Computed values

Formula & Symmetry & Functional & Elastic shear modulus [GPa] & E [GPa] & Poisson's ratio σ & ρ [g/cc] & B [GPa] & A$_{U}$ & lab value \\
\hline
MoNb$_{4}$S$_{8}$ & P6$_{3}$/mmc & r2SCAN & 67.8 & 164 & 0.21 & 5.03 & 92.3 & 0.11 & - \\
Zn$_{10}$LaSr & Pmmm & r2SCAN & 40.2 & 102 & 0.27 & 6.76 & 71.8 & 0.56 & - \\
Ca4NiCo3Si8O24 & P1 & r2SCAN+U & 65.4 & 166 & 0.27 & 3.76 & 115 & 0.45 & - \\
NbTi$_{4}$Ge$_{3}$ & I4/mcm & r2SCAN & 74.1 & 191 & 0.28 & 6.47 & 146 & 0.87 & - \\
V$_{2}$Ta$_{4}$C$_{3}$As$_{3}$ & C2/c & r2SCAN & 127 & 318 & 0.25 & 11.2 & 211 & 0.37 & - \\
AlZn$_{2}$Ni & P6$_{3}$/mmc & r2SCAN & 64.0 & 164 & 0.28 & 6.61 & 124 & 0.21 & - \\
RhMgLaSi$_{2}$ & I$\bar{4}$m2 & r2SCAN & 62.6 & 158 & 0.26 & 5.68 & 109 & 0.32 & - \\
Mg2MnO3 & P-3m1 & r2SCAN+U & 105 & 260 & 0.24 & 4.25 & 164 & 0.18 & - \\
AlAu$_{6}$Pd & Amm2 & r2SCAN & 21.3 & 61.0 & 0.43 & 16.2 & 151 & 5.1 & - \\
Tc$_{5}$Si$_{3}$ & I4/mcm & r2SCAN & 113 & 298 & 0.32 & 8.97 & 281 & 0.09 & Tc5Si3 (phase not stated): density = 8.968 g/cm³ (X-ray) \\
Ag$_{2}$SiTe$_{3}$ & Cmc2$_{1}$ & r2SCAN+rVV10 & 14.3 & 38.9 & 0.36 & 5.80 & 47.6 & 0.26 & - \\
AlRbS$_{3}$ & Cc & r2SCAN+rVV10 & 7.0 & 18.9 & 0.34 & 2.59 & 17.6 & 7.4 & - \\
Pd$_{3}$IrGe$_{4}$ & Pm & r2SCAN & 63.5 & 167 & 0.32 & 10.4 & 151 & 0.70 & - \\
Zn$_{2}$Rh$_{4}$NiHf & P4/mmm & r2SCAN & 89.8 & 235 & 0.31 & 11.6 & 205 & 0.38 & - \\
V$_{2}$ScAgO$_{7}$ & C2 & r2SCAN & 34.9 & 93.4 & 0.34 & 4.05 & 91.6 & 1.2 & - \\
NaNdO2 & I41/amd & r2SCAN & 46.0 & 118 & 0.29 & 5.36 & 80.8 & 0.97 & - \\
GaAuSr & P$\bar{6}$m2 & r2SCAN & 22.5 & 59.3 & 0.32 & 7.82 & 48.1 & 0.63 & - \\
Nd$_{2}$NiO$_{4}$ & No. 139 & r2SCAN+U & 82.9 & 214 & 0.29 & 7.56 & 169 & 0.50 & - \\
Na$_{6}$S$_{2}$O$_{8}$ClF & Fm$\bar{3}$m & r2SCAN & 29.9 & 73.9 & 0.24 & 2.53 & 46.8 & 0.01 & density = 2.5 g/cm³ (sulphohalite) \\
BaPd3 & R-3m & r2SCAN & 29.7 & 80.5 & 0.36 & 9.30 & 93.1 & 0.43 & - \\
B3 H3 O7 Zn1 & P2$_{1}$/c & r2SCAN & 34.5 & 87.8 & 0.27 & 2.88 & 58.8 & 0.58 & - \\
YSc2Sn & Cmcm & r2SCAN & 42.1 & 104 & 0.23 & 4.70 & 64.8 & 0.61 & - \\
BiAg$_{2}$Sr$_{2}$P & P3m1 & r2SCAN+rVV10 & 29.7 & 74.0 & 0.25 & 6.63 & 45.0 & 0.38 & - \\
Cu$_{5}$CsSe$_{3}$ & Pmma & r2SCAN & 12.8 & 34.1 & 0.33 & 6.16 & 33.3 & 1.5 & - \\
GaZn$_{2}$Mg$_{2}$ & Immm & r2SCAN & 31.8 & 81.7 & 0.28 & 4.62 & 61.6 & 1.6 & - \\
La$_{12}$GeSi$_{6}$ & Im$\bar{3}$ & r2SCAN & 6.5 & 18.4 & 0.42 & 5.56 & 40.0 & 9.1 & - \\
Ni$_{5}$Te$_{4}$ & I4/m & r2SCAN & 24.5 & 66.0 & 0.35 & 8.15 & 71.7 & 1.0 & - \\
Co$_{4}$CaO$_{8}$ & C2/m & r2SCAN+U & 97.4 & 251 & 0.29 & 5.63 & 196 & 1.3 & - \\
AuNi$_{9}$Nb$_{2}$ & P4/mmm & r2SCAN & 93.9 & 246 & 0.31 & 10.4 & 217 & 0.37 & - \\
BaVAs$_{2}$O$_{8}$ & C2/m & r2SCAN+U & 40.8 & 99.4 & 0.22 & 4.47 & 51.5 & 0.79 & - \\
NbTi$_{2}$Si$_{6}$ & C222 & r2SCAN & 141 & 328 & 0.16 & 4.65 & 162 & 0.15 & - \\
NiPtO2 & R-3m & r2SCAN+U & 84.8 & 223 & 0.31 & 11 & 187 & 1.1 & - \\